Simulation summary

Formula & System & Theory & Remark & Result \\
\hline
elementary step N₂H₄* → NH₂NH* + H* on PF₃-covered Ru(0001) with 2.9 preadsorbed PF₃ per nm² & periodic surface cell of 1.02 square nanometres & RPBE//rev-vdW-DF2 & - & barrier height from the adsorbed reactant to the transition state 1.08 eV; Ea of the reverse step, with the products adsorbed apart as the reference 1.54 eV; ΔETS relative to the clean surface (gas-phase reference for both) -0.05 eV \\
hydroxylated (101) face of α-cristobalite (SiO₂) bearing 4.9 Q³ silanols per nm² & etch step (*NH)SiF2(CH3) + HCl(g) → *NH2 + SiClF2(CH3)(g) (HCl breaking the last Si-N back bond), lateral cell size: 1.63 nm² & r²SCAN+rVV10 & the saddle covers only a later part of the step; so low a frequency is only rough & lower limit on the imaginary-mode frequency νi at the saddle point 62 1/cm \\
amorphous In-Zn-O with In:Zn = 1:3 & O atom (bonded to 1 In and 3 Zn; 3.93 Å from the defect) at an O vacancy (charge +2; the missing O was bonded to 4 Zn; nearest metals Zn at 1.9 Å, Zn at 2.1 Å, Zn at 2.4 Å, Zn at 2.9 Å and Zn at 2.9 Å) & r²SCAN & such values missed their lab check; a learned potential made the glass & nuclear quadrupole coupling constant C_Q of ¹⁷O -1.40 MHz; EFG asymmetry parameter η 0.67 \\
monoclinic ZrO₂ & Ga substituting for Zr, total magnetization (μB): 3 for q = +2, 2 for q = +1 & HISS + one-dimensional multiphonon theory with HSE06 coupling & the same atoms are lower as another defect; the host also self-traps holes; such values missed their lab check badly, and real capture can be far faster & hole-capture cross section of the +1 charge state at 300 K, direct multiphonon process 2.1e-18 cm² \\
amorphous In-Zn oxide (In:Zn = 1:1) & In atom (with a share of the trapped electrons; neighbours O at 2.07, 2.12 and 2.35 Å; nearest metal Zn at 2.63 Å; 3.38 Å from the defect) at interstitial H (charge -1; as a hydroxyl; nearest metals Zn at 2.4 Å, Zn at 2.5 Å, Zn at 2.6 Å, Zn at 2.8 Å and In at 3.3 Å) & LAK on r²SCAN geometries & such values missed their lab check, which had only other elements; a learned potential made the glass; it may ionize in a larger cell; metals trap two of the electrons, and in HSE06 such forms are almost never as stable as charge +1; the sign means little, as η is near 1 & QCC C_Q for In-115 -375 MHz; EFG asymmetry parameter η 0.84 \\
bare (001)-oriented monoclinic HfO₂ surface & ordered monolayer of the thiol C11H25NS (R-SH → RS* + H*, R = 11-aminoundecyl, H* on a surface anion), surface density 2.53 molecules per nm², 2 in each cell & rev-vdW-DF2 & this kind of calculation missed its lab check; such changes were mostly too negative; the surface may rebuild to a lower form & work function shift ΔΦ on coating (vacuum-level step, excluding band bending) -0.74 eV \\
HfO₂-on-silicon system with (001) substrate orientation & O atom (bonded to 1 Si at 1.59 Å and 1 Hf at 2.08 Å with an angle of 143°; 3.4 Å from the defect's centre; 1.0 Å into the amorphous HfO2 from the interface) at a Si dangling bond (backed by two Si and one O) with P in place of the Si (charge -2; 0.4 Å into the Si from the interface) in a stack & PBEsol ΔSCF on HSE06 geometries & atoms' shifts narrowly missed their lab check; one small model of the interface; includes a wider rearrangement of the stack & O 1s core-level shift with respect to the mean binding energy in the interior of a-HfO₂ without the defect -0.86 eV; oxygen 1s chemical shift excluding final-state screening, referred to the average photoemission line inside the amorphous HfO₂ film without the defect -0.85 eV; O 1s final-state shift, referenced to the mean peak position in the interior of the pristine amorphous HfO₂ -0.01 eV \\
fluorine incorporated in place of oxygen in an amorphous oxide of In, Ga and Zn in the atomic ratio 4:1:1 & 3-fold O site, pre-defect bonds to In of 2.07/2.10/2.23 Å & DD-PBE0 & a learned potential made the glass; not checked against measurements; one site in one model; includes a lasting rearrangement of the glass & Fermi level, counted upwards from the conduction band minimum, at which the ion takes two electrons and parts into a neutral O vacancy and a distant ion (charge +1) 0.50 eV \\